DFT results

SevenNet-l3i5 (machine-learned potential) run on ZnTi3N (space group P63/mmc), O_N defect, 1 in 6 finished: substitution energy E_sub = -1.61 eV
optB88-vdW run on Zr4S5SeTe2 (space group Pm), N_S defect (site 5 of 5), 1 in 15 (remark: doubtful: it includes the strain energy of another functional's geometry) finished: substitution energy E_sub = 0.77 eV
r2SCAN run on B20 PtAl (space group P213), Ru substituting for Pt, 1 in 16 finished: substitution energy E_sub = 1.42 eV
r2SCAN run on double perovskite MoMgBa2O6, Cl_O defect, 1 in 24 finished: substitution energy E_sub = 3.28 eV